Simulation summary

MACE-MPA-0 (machine-learned potential) gives a neutral vacancy on the B sublattice (V_B) in SrInB2O6 in R-3, #148 (40-atom cell, from the pure elements) an E_form of 5.92 eV.
AM05 predicts that a (11-20)-oriented surface of MgCd3S2Se2 in R3m, #160 (4.2 Å film) has an electron affinity of 3.29 eV.
r2SCAN+D3(BJ)-ATM predicts that I substituting for S (site 1 of 3) in Cu2ZnSiS4 in Pmn21 (6.25% I) has a net μ_spin per cell of 1 Bohr magnetons and a maximum site-projected spin moment of 0.209 Bohr magnetons.
PBEsol predicts that Co2Cu2Ni3 in P-1, #2 has a unit-cell parameter a of 3.482 Å, a b lattice parameter of 4.265 Å, a cell parameter along the c axis of 5.551 Å, a density of 9.387 g/cm3, a mean nearest-neighbour (NN) spacing of 2.433 Å and a Cu–neighbour distance averaged over the 12 closest atoms of 2.472 Å.